First-principles data

Crystal; System; Functional; Remark; Fermi-level density of states of cation layer 1 [per eV per cation]; Fermi-level density of states of cation layer 2 [per eV per cation]; Fermi-level density of states of cation layer 3 [per eV per cation]; Fermi-level density of states of cation layer 4 [per eV per cation]; Fermi-level density of states of cation layer 5 [per eV per cation]; Fermi-level density of states of cation layer 6 [per eV per cation]
wurtzite AlN(0001) capacitor with Ru(0001) electrodes under short-circuit boundary conditions; 12 cation planes thick, hcp Ru strained to fit the film, abrupt single-domain model, planes counted from the interface that the polarization points away from; r2SCAN+rVV10; not checked against measurements; 0.0064; 0.00060; 6.1e-05; 6.4e-06; 6.8e-07; 1.3e-07